Simulation summary

rev-vdW-DF2 run on Ir2 Mg1 Sn2 (P2/c, #13) finished: electronic density of states near the Fermi level (within about 0.4 eV) = 0.408 states/eV per atom
TPSS run on Co1 Ir1 Si4 (P4/mmm, #123) finished: electronic density of states near the Fermi level (within about 0.4 eV) = 0.314 states/eV per atom
DFT-LDA run on tetragonal ZnV₂O₄, Bi substitutional on vanadium, 1/8 substitution finished: electronic density of states near the Fermi level (within about 0.4 eV) = 0.570 states/eV per atom, total magnetization of the cell = 0.099 Bohr magnetons, highest spin magnetic moment among all atomic sites = 1.653 Bohr magnetons
DFT (PBEsol) run on Nb1 Sn1 Ti1 Zn1 (Pmmm, #47), neutral Sn vacancy, simulation box of 32 atoms finished: electronic density of states near the Fermi level (within about 0.4 eV) = 0.604 states/eV per atom
MVS run on SrMgHfPt2 (I-4m2) finished: electronic density of states near the Fermi level (within about 0.4 eV) = 0.584 states/eV per atom
rev-vdW-DF2 run on Mo1 Pt2 Si3 (Pmc2₁, #26), Sn substitutional on Si (next to 1 Mo, 5 Pt and 2 Si), 1/12 substitution finished: electronic density of states near the Fermi level (within about 0.4 eV) = 0.218 states/eV per atom
TM run on As2 Cu2 Hf1 (P3̄m1, #164) finished: electronic density of states near the Fermi level (within about 0.4 eV) = 0.196 states/eV per atom
optB88-vdW run on Ir1 Ni2 Sb6 (P3̄1m, #162), Pt substitutional on Ni, 1/6 substitution finished: electronic density of states near the Fermi level (within about 0.4 eV) = 0.349 states/eV per atom
r²SCAN+rVV10 run on Ru3 Si2 V1 (P4/mmm, #123) finished: electronic density of states near the Fermi level (within about 0.4 eV) = 0.382 states/eV per atom, spin polarization near E_F = 39.37 %, highest spin magnetic moment among all atomic sites = 1.137 Bohr magnetons
optB86b-vdW run on rock-salt CrN (Fm-3m), Ga substituting for Cr, 1 in 16 (remark: not the ground state) finished: electronic density of states near the Fermi level (within about 0.4 eV) = 0.917 states/eV per atom, spin polarization near E_F = 51.65 %, highest spin magnetic moment among all atomic sites = 2.013 Bohr magnetons
HSE06 hybrid DFT run on C1 N4 Ti3 V2 (I4mm, #107) finished: electronic density of states near the Fermi level (within about 0.4 eV) = 0.365 states/eV per atom
DFT-LDA run on Al2 Sc1 (P6₃/mmc, #194) finished: electronic density of states near the Fermi level (within about 0.4 eV) = 0.614 states/eV per atom
r2SCAN meta-GGA run on Co7 Si6 Ti4 (Im3̄m, #229) finished: electronic density of states near the Fermi level (within about 0.4 eV) = 0.722 states/eV per atom
DFT-LDA run on Ge1 Ir4 Si3 Y2 (P4̄m2, #115) finished: electronic density of states near the Fermi level (within about 0.4 eV) = 0.471 states/eV per atom
HSE06 hybrid DFT run on GdNiZn (P31m) finished: electronic density of states near the Fermi level (within about 0.4 eV) = 0.528 states/eV per atom, spin polarization near E_F = 7.73 %, highest spin magnetic moment among all atomic sites = 7.174 Bohr magnetons
SCAN run on B6 V2 W1 (P6/mmm, #191), Ti substitutional on vanadium, 1/6 substitution finished: electronic density of states near the Fermi level (within about 0.4 eV) = 0.387 states/eV per atom
HISS run on Ni9 Y1 Zr2 (R3̄m, #166) finished: electronic density of states near the Fermi level (within about 0.4 eV) = 0.510 states/eV per atom
r²SCAN-L run on Ni1 Si3 Y2 (P6/mmm, #191) finished: electronic density of states near the Fermi level (within about 0.4 eV) = 0.374 states/eV per atom
DFT (PBEsol) run on Ir6 Ta1 Zr1 (P4/mmm, #123), neutral Zr-on-Ir antisite defect (site 1 of 2), simulation box of 32 atoms finished: electronic density of states near the Fermi level (within about 0.4 eV) = 0.567 states/eV per atom
BEEF-vdW run on Au1 Nb6 Ru1 (Pm3̄, #200) finished: electronic density of states near the Fermi level (within about 0.4 eV) = 0.855 states/eV per atom
r²SCAN+SOC run on Ni3Ti-type TiPt₃, La substitutional on Ti (site 2 of 2), 1/8 substitution finished: electronic density of states near the Fermi level (within about 0.4 eV) = 0.459 states/eV per atom
DFT-LDA run on Ir1 O7 Sc3 (C222₁, #20), neutral Sc self-interstitial, simulation box of 44 atoms (remark: not the ground state) finished: electronic density of states near the Fermi level (within about 0.4 eV) = 0.382 states/eV per atom, spin polarization near E_F = -28.62 %, total magnetization of the cell = 4.605 Bohr magnetons, highest spin magnetic moment among all atomic sites = 0.799 Bohr magnetons
AM05 run on delta-Al₃Ni₂, Ru substitutional on Ni, 1/12 substitution finished: electronic density of states near the Fermi level (within about 0.4 eV) = 0.332 states/eV per atom
MS-PBEl run on As2 Fe4 Y1 (P4₂/mnm, #136) finished: electronic density of states near the Fermi level (within about 0.4 eV) = 0.786 states/eV per atom, spin polarization near E_F = -16.79 %, highest spin magnetic moment among all atomic sites = 1.977 Bohr magnetons
SG4 run on Ge6 Hf4 Ru7 (Im3̄m, #229), neutral Ru vacancy (12-fold site), simulation box of 34 atoms finished: electronic density of states near the Fermi level (within about 0.4 eV) = 0.589 states/eV per atom
r2SCAN meta-GGA run on Co4 Ni3 Pd3 (P3m1, #156), Cu substitutional on Ni (next to 9 Ni and 3 Pd), x_Cu = 11.1% finished: electronic density of states near the Fermi level (within about 0.4 eV) = 0.962 states/eV per atom, spin polarization near E_F = -67.87 %, total magnetization of the cell = 31.92 Bohr magnetons, highest spin magnetic moment among all atomic sites = 2.121 Bohr magnetons
DFT (PBEsol) run on CaIrNi (C2/m), neutral Ni vacancy, 36-atom cell finished: electronic density of states near the Fermi level (within about 0.4 eV) = 0.726 states/eV per atom
LAK run on Ba3 O9 Ru2 Zr1 (P6₃/mmc, #194), neutral Ba vacancy (site 1 of 2), simulation box of 30 atoms finished: electronic density of states near the Fermi level (within about 0.4 eV) = 0.448 states/eV per atom
DFT (PBEsol) run on In3 Se2 (Fdd2, #43), neutral Se-on-In antisite defect (5-fold site), simulation box of 30 atoms finished: electronic density of states near the Fermi level (within about 0.4 eV) = 0.262 states/eV per atom
r2SCAN meta-GGA run on Cd4 Fe1 O1 Se4 (I4̄, #82) (remark: doubtful) finished: electronic density of states near the Fermi level (within about 0.4 eV) = 0.132 states/eV per atom
DFT (PBEsol) run on In15 V1 (Immm, #71), near configuration finished: electronic density of states near the Fermi level (within about 0.4 eV) = 0.525 states/eV per atom, spin polarization near E_F = 10.95 %, total magnetization of the cell = 5.339 Bohr magnetons, highest spin magnetic moment among all atomic sites = 2.519 Bohr magnetons
HSE06 hybrid DFT run on CrAl2 (I41/amd) finished: electronic density of states near the Fermi level (within about 0.4 eV) = 0.360 states/eV per atom, spin polarization near E_F = -23.32 %, highest spin magnetic moment among all atomic sites = 3.455 Bohr magnetons